* P63mc 4H-SiC with 1.56% substitution of C by Pb (7.6×10²⁰ cm⁻³), neutral dopant in a periodic supercell, hexagonal site with 4 Si neighbors, undoped r2SCAN lattice parameters, 3m site symmetry, without SOC: LAK on r2SCAN geometries (remark: not checked against measurements; another form is close in energy, and other methods may prefer it) calculated Pb p gap-level centroid, E − E_VBM 1.04 eV, calculated lowest energy of the Pb-derived p level in the gap, relative to the valence band maximum 0.84 eV, calculated top of the Pb p impurity level in the band gap, relative to the valence band maximum 1.35 eV, filling fraction of the gap level with Pb p character 100 %, fraction of the Pb p level in the band gap residing on Pb 32 %